Calculated properties

Compound, Symmetry, Case, Method, Remark, Work function [eV]
gadolinium manganese silicide (GdMn2Si2), "I4/mmm, no. 139", "(1 0 0) facet, 3.9 Å thick", HSE03, -, 4.02
intermetallic MoFeRhNi, "I-4m2, no. 119", "(1 0 0) facet, 3.6 Å thick", PBEsol, -, 4.80
ZrMo2Se4Te2, "Cm, no. 8", "free-standing 2D crystal, 2 ML", HSEsol, doubtful, 5.22
intermetallic Mg2RuGa, "P6_3/mmc, no. 194", "(10-10) facet, 14.9 Å thick", r2SCAN+SOC, -, 3.61
intermetallic Ni3InAl2, -, "thin (110)-oriented layer, ~8 Å thick, indexed on the ordered crystal's axes, outermost Al replaced by Si", r2SCAN, -, 4.82
MnAuAg, I4mm, "(100) surface, 5.0 Å film", r2SCAN, -, 3.99
intermetallic V4CrMn, "P4/mmm, no. 123", "(1 1 0) facet, 8.1 Å thick", LDA, -, 4.52
Zr3TaSe8, -, sheet, HSE12s, -, 5.09
intermetallic Mn4FeNi5, "C2/m, no. 12", "(1 0 0) facet, 11.5 Å thick", HSEsol, -, 3.88
intermetallic Pd6AuZn2, "Fmmm, no. 69", "(0 1 0) facet, 10.9 Å thick", HSE06, -, 4.87
iron arsenide (Fe3As), "P6_3/mmc, no. 194", "(0001) facet, 10.5 Å thick", HSE06, -, 4.39
intermetallic TiZnGa, "P-6m2, no. 187", "(11-20) facet, 8.4 Å thick", HSE06, -, 4.62
intermetallic NbPdZn2, "P4/mmm, no. 123", "(1 1 0) facet, 8.1 Å thick", r2SCAN, -, 4.40
Ca2Cu3Ga, P63/mmc, "(10-10) surface, 13.8 Å film", PBEsol, -, 2.52
intermetallic Be2Ru, "P6_3/mmc, no. 194", "(10-10) facet, 7.5 Å thick", HSE03, -, 4.44
intermetallic Zn2InAl2, "I4/mmm, no. 139", "(1 0 0) facet, 9.9 Å thick", PBEsol, -, 4.44
tantalum vanadium carbide (TaV5C6), "C2/m, no. 12", "(0 1 0) facet, 13.3 Å thick", WC, -, 4.34
intermetallic CaPtAl, "Pnma, no. 62", "(1 0 0) facet, 7.1 Å thick", HSE06, -, 4.19
YScAuAg, F-43m, "(110) surface, 9.8 Å film", HSE06, -, 3.50
HfTaS2Se2, "C2/m, no. 12", "free-standing 2D crystal, 2 ML", LDA, -, 5.32
Cu2SnP2, P-3m1, "(11-20) surface, 5.7 Å film", PBEsol, -, 4.64
Ti4CoAg, P4/mmm, "(110) surface, 8.3 Å film", HSE06, doubtful, 3.60
Sr2MnO3Cl, "P4/nmm, no. 129", "(1 0 0) facet, 5.8 Å thick", PBEsol, -, 3.07
Sc6GeTe5, "C2/m, no. 12", "(0 1 0) facet, 6.1 Å thick", r2SCAN, -, 3.28